| compound | symmetry | functional | remark | result |
|---|---|---|---|---|
| Fe13CoIr2 | P4/mmm | rev-vdW-DF2 | doubtful: it includes the strain energy of another functional's geometry | energy of formation 0.00 eV/atom |
| NaAu3ZrTe4 | P-42m | PBEsol | - | energy relative to the P-43m order 115.1 meV/atom |